{"formula": "CH3CH2I adsorbed on Ir(111) precovered with 1.9 (Cp) per nm²", "case": "1.61 nm² cell", "xc": "rev-vdW-DF2", "remark": "this method missed its lab check on clean surfaces; the layer has a lower arrangement that the search missed", "ΔE_ads (negative for stable adsorption) [eV]": -0.93}
{"formula": "cubic NiAl (nickel monoaluminide)", "sg": "Pm-3m", "case": "Zr randomly substituted for Al, 12% of Al sites, equivalent to 6.1 per 100 total lattice sites", "xc": "PBEsol", "volumetric mass density [g/cm^3]": 6.32, "volume change relative to the perfect crystal with the same number of lattice sites (uncertainty at least 0.5 percentage points) [%]": 5.4}
{"formula": "amorphous Zn2SiO4", "case": "reaction Si-O + HCl → Si-Cl + H-O of one molecule with one Si-O bond, at one 1.65 Å bond picked as typical, with the attacked Si bonded to 4 O, and the leaving O to 1 Si and 2 Zn at angles of 117° and 134° to the bond, before the molecule comes", "xc": "r²SCAN+rVV10", "remark": "a learned potential made the glass", "atoms-in-molecules (AIM) charge on the Si undergoing attack [e]": 3.23, "net atomic charge of the leaving O from Bader analysis [e]": -1.47}
{"formula": "reaction Sc(Me-amd)3* → Sc(Me-amd)2* + Me-amd* on Al/Sc-terminated Al3Sc(111) precovered with 3.4 C2H5 per nm²", "case": "2.03 nm² cell, Me-amd: N,N'-dimethylacetamidinate", "xc": "optB88-vdW//rev-vdW-DF2", "remark": "the same calculation in rev-vdW-DF2 missed its lab check on clean surfaces' barriers; the saddle has no imaginary mode on a rigid slab", "activation energy from the adsorbed reactant [eV]": 0.54, "energy of the activated complex relative to the reactant in the gas phase [eV]": -1.31, "change in apparent activation energy relative to the clean surface, both measured from the gas phase [eV]": 1.30}
{"formula": "freestanding HfO2 membrane with (-111) faces and 6 cation layers, derived from the monoclinic P21/c polymorph", "case": "with 2 H2O taken up on each face, doped with 1 Al for Hf and 1 interstitial H per 44 Å² cell, dopants in the second cation layer", "xc": "r²SCAN on r²SCAN+rVV10 geometries", "remark": "not checked against measurements", "solution energy (corundum and H2O consumed, monoclinic HfO2 formed) [eV per Al]": 1.009}
{"formula": "substrate-free HfO2 film with a thickness of 8 cation layers, cut parallel to the (101) plane of the polar Pca21 crystal", "case": "biaxially strained by +1.5%, positive and negative faces capped with OH⁻ and H⁺ respectively, 1 of each per 37 Å² cell, polar axis [001]", "xc": "r²SCAN+rVV10", "remark": "not checked against measurements; the bare film is only metastable", "reaction energy relative to the bare film per pair of charges added to the surfaces, with uptake of H2O (negative if favorable) [eV]": -3.156}
{"formula": "β-Si3N4(0001) with 6.0 OH and 6.0 NH per nm²", "case": "band of the Si-O stretch of OH bonded to Si (the higher in wavenumber of 2 such; one mode per cell), 1.5 nm² cell", "xc": "PBEsol", "remark": "not checked against measurements; rough, from few k-points", "IIR per cell (in-plane, x + y) [km/mol]": 0.5}
{"formula": "amorphous ternary oxide containing indium and gallium in a mole ratio of 1 to 5", "case": "O atom (of a hydroxyl; neighbours Ga at 1.86 Å (which has 4 O), In at 2.32 Å (4 O); H at 0.989 Å; 0.99 Å from the defect) at interstitial H (charge -1; as a hydroxyl; nearest metals Ga at 2.4 Å, In at 2.6 Å, Ga at 2.7 Å, Ga at 2.9 Å and Ga at 2.9 Å)", "xc": "r2SCAN", "remark": "not checked against measurements; a learned potential made the glass; metals trap two of the electrons, and in HSE06 such forms are almost never as stable as charge +1; without the cell's charged background, about 0.2 eV higher per unit of positive charge; with the core hole its sign may differ", "initial-state O 1s core-level binding energy shift relative to the O average in the defect-free film [eV]": 0.48, "initial-state O 1s core-level shift (CLS) from the same atom's binding energy in the pristine structure [eV]": 0.59}
{"formula": "the reaction Ti(N(CH3)2)3(Cp)* → Ti(CH3NCH2)(N(CH3)2)2(Cp)* + H* on Si-terminated C54-TiSi2(111) precovered with 8.8 Cl per nm²", "case": "1.82 nm² cell", "xc": "rev-vdW-DF2", "remark": "this method missed its lab check on clean surfaces' barriers; the surface itself rearranges; counts from the reactant's rearranged layer; may include a further rebuilding of the surface; only an estimate, as no saddle converged; it binds differently on the clean surface", "change in apparent activation energy relative to the clean surface, both measured from the gas phase [eV]": -0.30}
{"formula": "amorphous ternary oxide containing indium and zinc in a mole ratio of 1 to 2", "case": "Zn atom (bonded to 4 O at 1.90 to 2.08 Å), undefected host, quenched structure no. 7", "xc": "r²SCAN with semicore states", "remark": "such values missed their lab check; a learned potential made the glass", "⁶⁷Zn quadrupolar coupling constant C_Q [MHz]": 39.7}
{"formula": "cubic ZnTe (zinc telluride)", "sg": "F-43m", "case": "H interstitial at the perfect screw (0°) dislocation, Burgers vector 1/2⟨110⟩, line along ⟨110⟩, lowest-energy core found, one defect per 17.3 Å of dislocation line", "xc": "HSE06 on r²SCAN geometries", "remark": "the same calculation in r2SCAN missed its lab check in Si", "dislocation binding energy for a Fermi level 0.13 eV above the valence band maximum, positive if attractive [eV]": 0.92, "dislocation binding energy for a Fermi level 1.84 eV above the valence band maximum, positive if attractive [eV]": 1.50}
{"formula": "elementary step SiH3CH3* → SiH2CH3* + H* on the Si termination of Mo3Si(110) at 17.7 nm⁻² F precoverage", "case": "periodic surface cell of 1.35 square nanometres", "xc": "harmonic transition-state theory on optB88-vdW//rev-vdW-DF2", "remark": "the same calculation in rev-vdW-DF2 missed its lab check on clean surfaces' barriers; the surface itself rearranges; the layer rearranges into a higher form than its reference, and a lower one may exist", "log₁₀ of the forward rate constant kf (s⁻¹) at 200 °C": -16.6, "log₁₀ of the forward rate constant kf (s⁻¹) at 300 °C": -11.8, "log₁₀ of the forward rate constant kf (s⁻¹) at 400 °C": -8.4, "log10(sr) at 300 °C, with sr the reactive sticking coefficient without blocking by the layer": -23.5}
{"formula": "Pt(acac)2-based thermal ALD of platinum on platinum (111) with N2O as the reactant gas", "case": "doses: 10 Pa for 2 s then 100 Pa for 10 s, with 5 s purges, acac: acetylacetonate", "xc": "a mean-field microkinetic model on optB88-vdW//rev-vdW-DF2 (worse than guessing on published processes)", "remark": "this model missed its lab check; the model has no sink for the precursor's carbon, so any that stays limits growth; self-limited growth, with solid C favoured; not yet steady", "net GPC (Pt, 200 °C) [atoms/nm²]": 0.64}
{"formula": "B1 magnesium monoxide", "case": "substitutional platinum on the magnesium site, charge 0, spin 1, about Oh symmetry, nucleus: O with 5 Mg at 2.02 to 2.12 Å and 1 Pt at 2.23 Å, 2.23 Å from the atom with the most spin, mean of 6 alike", "xc": "HSE06", "¹⁷O A-tensor eigenvalue of smallest magnitude [MHz]": -28.8, "¹⁷O principal hyperfine coupling constant (middle by magnitude) [MHz]": -28.8, "largest-magnitude principal value of the ¹⁷O hyperfine tensor [MHz]": -56.4, "core spin-polarisation contribution to A_iso(¹⁷O) [MHz]": 6.82}
{"formula": "gaseous Mo(N(CH3)2)3I", "xc": "r²SCAN-D4//ωB97X-D3(BJ)", "E(triplet) − E(singlet) [kJ mol⁻¹]": 3.0}
{"formula": "chlorinated rutile TiO2(110), with 2.6 terminal Cl and 2.6 bridging Cl per nm²", "case": "recoil ejection of Cl from the surface, PKA: outermost Cl with 1 Cl–Ti bond to the surface, direction: outward normal, cell: 1.15 nm², temperature: 0 K", "xc": "HSE06 on r²SCAN geometries", "remark": "not checked against measurements", "neutral Cl removal energy at frozen geometry [eV]": 3.73}
{"formula": "Ta(NtBu)(NEt2)3 adsorbed on Si0.5Ge0.5(100)-(2×1), with one Cl on each dimer atom", "case": "non-dissociative adsorption, θ = 0.41 nm⁻²", "xc": "r²SCAN+rVV10", "remark": "not checked against measurements; the gap nearly closes, so it's sensitive to the cell and method; one random arrangement of the alloy", "binding energy to the surface (negative if bound) [eV]": -0.73}
{"formula": "diamond-cubic Ge", "sg": "Fd-3m", "case": "interstitial Pt, neutral", "xc": "r²SCAN + T-matrix and Boltzmann transport", "remark": "this method missed its lab check", "concentration of defects at which the phonon thermal conductivity at room temperature falls by 10% [cm^-3]": 4e+18, "concentration of defects at which the phonon thermal conductivity at room temperature falls by 50% [cm^-3]": 8e+19}
{"formula": "gaseous Cu(OAc)", "case": "name: (acetato)copper", "xc": "G0W0@ωB97X-D3(BJ)//ωB97X-D3(BJ)", "remark": "not checked against measurements", "binding energy of occupied level 7, counted from the highest, with levels of like energy grouped [eV]": 11.3, "binding energy of occupied level 8, counted from the highest, with levels of like energy grouped [eV]": 13.4, "binding energy of occupied level 9, counted from the highest, with levels of like energy grouped [eV]": 14.0, "binding energy of occupied level 10, counted from the highest, with levels of like energy grouped [eV]": 15.4, "binding energy of occupied level 11, counted from the highest, with levels of like energy grouped [eV]": 15.6, "binding energy of occupied level 12, counted from the highest, with levels of like energy grouped [eV]": 17.7}
{"formula": "gas-phase ligand exchange between Ti(N(CH3)2)4 and SiH2Cl2 yielding Ti(N(CH3)2)3(SiHCl2) and HN(CH3)2", "xc": "r²SCAN-D4//ωB97X-D3(BJ)", "remark": "not checked against measurements; part of the path wasn't followed, so the barrier may be higher", "298 K enthalpy of the transition structure for elementary step 1 of 2 on the singlet PES relative to infinitely separated reactants [kJ mol⁻¹]": 49.2}
{"formula": "NbSi2", "sg": "P6222", "case": "Cr on Nb's site, rich limits set by the pure elements or spontaneous vacancies, ignoring other compounds", "xc": "RPBE on r²SCAN geometries", "remark": "not checked against measurements", "heat of solution of bulk chromium at the Nb-rich limit [eV]": 1.27, "heat of solution of bulk chromium at the Si-rich limit [eV]": -0.31}
{"formula": "interstitial hydrogen near the interface of an Al2O3 layer on In-terminated InAs(001)", "case": "4.5 Å into the amorphous Al2O3 from interface 2, the lower cation-terminated (001) face of InAs against Al2O3, bonded to 1 O at charge +1, bonded to 2 Al at charge -1, Fermi level at the VBM of InAs, against H2 molecules", "xc": "r2SCAN", "remark": "one site in one model; its depth differs with its charge; not checked against measurements", "formation energy, charge state -1 [eV]": 2.06}
{"formula": "alpha-tin(II) oxide", "sg": "P4/nmm", "case": "substitutional cerium on the tin site", "xc": "HSE06", "remark": "this charge state isn't settled", "nearest-neighbour Ce–O distance, charge state +1 [Å]": 2.30, "off-center displacement of Ce (charge state +1) [Å]": 0.05}
{"formula": "strontium-doped Hf0.5Zr0.5O2 in the polar Pca2_1 phase, Sr on 6.25% of cation sites with compensating V_O on 3.12% of O sites", "case": "(111) film, -2% biaxial strain, one Hf15Zr15Sr2O62 SQS, lowest-barrier unconstrained switching path found, 32 f.u.", "xc": "LDA", "remark": "not checked against measurements; the path passes a structure below both polar states", "polarization reversal barrier [meV per formula unit]": 20.4}